First-principles data

Re3MoO8 (P1) by r2SCAN meta-GGA (remark: the magnetic order is undecided) => maximum magnetic moment on an individual atom 0.40 μB, Js 0.12 T, magnitude of the spin polarisation P at the Fermi energy 35 %
MnCrAs2 (Pmc21) by DFT (PBE) => maximum magnetic moment on an individual atom 2.16 μB, Js 0.78 T, magnitude of the spin polarisation P at the Fermi energy 40 %, energy change from FM to the most stable non-FM ordering 4 meV per magnetic atom
KFeO2 (Pna21) by PBE+U => calculated density 3.15 g/cm³
BaCaCuHgO4 (P4mm) by r2SCAN meta-GGA => computed VBM–CBM gap 0.46 eV